Calculations on tetragonal BeCu$_2$Se$_4$Si(1 0 1) surface [I$\bar{4}$2m, #121] (top layer half a plane of Be, then Se, from the bulk band edges) with HSE yield an ionization potential (IP) of 5.9 eV.
Calculations on a native Mg interstitial in orthorhombic H$_{10}$Mg$_3$Rb$_4$ [Cmce, #64] with r2SCAN with HSE06 band edges (remark: further charges may be stable) yield a 0–0 transition energy for hole capture starting from charge state +1 of 3.00 eV, an E$_{rel}$ (h⁺ capture at q = +1) of 2.04 eV, a mean energy of the phonons coupled to hole capture by a centre of charge +1 of 74 meV and a classical barrier height E$_b$ for nonradiative h⁺ capture at q = +1 of 0.11 eV.